First-principles data

According to DFT-r2SCAN, the titanium tantalum nitride Ti2TaN2 (I4/mmm, no. 139) has an enthalpy of formation of -1.51 eV/atom.
At the r2SCAN+U level, Ga2CrO5 (P2/m) (remark: the magnetic order is undecided) shows a site magnetic moment (max.) of 2.16 μ_B, a μ_0M_s of 0.27 T, a spin polarization ratio at the Fermi energy (absolute value) of 100 % and an E(lowest non-FM order) − E(FM) of 1 meV per magnetic atom.
At the derived from r2SCAN and from the RPA on formation and cohesion (on r2SCAN's orbitals) level, nantokite (copper(I) chloride) shows a random-phase approximation energy of formation relative to the DFT value of -0.08 eV/atom.
According to DFT-PBEsol, vanadium nitride (R-3m, no. 166) has an enthalpy of formation of -1.34 eV/atom. When VN (cubic, Fm-3m) is measured, the formation enthalpy is -217.1 kJ/mol (298 K).